Simulation summary

Formula; System; Functional; Remark; Work function of the unfunctionalized surface [eV]
bare Cu(100); ordered monolayer of the alkyne C12H5F17 (R-C≡CH → RCC* + ½ H2, R = 1H,1H,2H,2H-perfluorodecyl), 3.16 molecules per nm², 1 per cell; optB88-vdW on rev-vdW-DF2 geometries; "not checked against measurements; noisy by about 0.05 eV"; 4.85
clean Ir(111); ordered monolayer of the phosphonic acid C11H23O3P (R-PO(OH)2 → RPO3H* + ½ H2, R = undec-10-enyl), 4.49 × 10¹⁴ molecules/cm², 2 per cell; optB88-vdW on rev-vdW-DF2 geometries; "not checked against measurements; noisy by about 0.05 eV"; 5.77
bare Pt(111); ordered monolayer of the alkyne C12H5F17 (R-C≡CH → RCC* + ½ H2, R = 1H,1H,2H,2H-perfluorodecyl), 3.75 molecules per nm², 1 per cell; optB88-vdW on rev-vdW-DF2 geometries; "not checked against measurements; noisy by about 0.05 eV"; 5.98
bare (110)-oriented RuO2 surface; ordered monolayer of the thiol C18H38S (R-SH → RS* + H*, R = octadecyl, H* on a surface anion), 3.4 × 10¹⁴ molecules/cm², 2 per cell; BEEF-vdW on rev-vdW-DF2 geometries; "not checked against measurements; r2SCAN+rVV10's magnetism here may be an artefact"; 5.79